First-principles data

With vdW-DF3-opt1, we obtain for orthorhombic Sc2Fe4SiGeC2 in #38 an electronic density of states near the Fermi level (within about 0.4 eV) of 0.870 states/eV per atom.
Calculations on a Pt dopant on a Mo site in beta-MoB2 in #166 (1/8 substitution) with DFT (r2SCAN) yield an electronic density of states near the Fermi level (within about 0.4 eV) of 0.354 states/eV per atom.
Calculations on an In dopant on a Mg site (13-fold site) in rhombohedral Mg4Pd5Bi4 in #160 (25% In substitution) with DFT (r2SCAN) yield an electronic density of states near the Fermi level (within about 0.4 eV) of 0.323 states/eV per atom.
Calculations on rhombohedral Ca2Rh3As in #166 with DFT (r2SCAN) yield an electronic density of states near the Fermi level (within about 0.4 eV) of 0.502 states/eV per atom.